orthorhombic BaSrAuGeSi₂ (space group Fmmm) | r2SCAN | resistivity times mean free path along worst axis: 193 ×10⁻¹⁶ Ω m²
tetragonal Sm₂Pd₂In (space group P4/mbm) | r2SCAN | resistivity times mean free path along worst axis: 20.2 ×10⁻¹⁶ Ω m²
tetragonal FePd₉Ga₂ (space group P4/mmm) | r2SCAN | resistivity times mean free path along worst axis: 27.8 ×10⁻¹⁶ Ω m²
tetragonal Y₂RhPt₃Si₄ (space group P-4m2) | r2SCAN | resistivity times mean free path along worst axis: 22.1 ×10⁻¹⁶ Ω m²